With PET-OMat-S (machine-learned potential), we obtain for Cs₂AuScH₆ [Cm, No. 8] a formation energy from the elements of -0.3 eV per atom. With optB88-vdW, we obtain for Hf₂PTe₂ [R3̄m, No. 166] (in the unit cell of Hf₂PSe₂) (remark: without LO-TO splitting) a highest optical phonon frequency at Γ of 369 cm-1.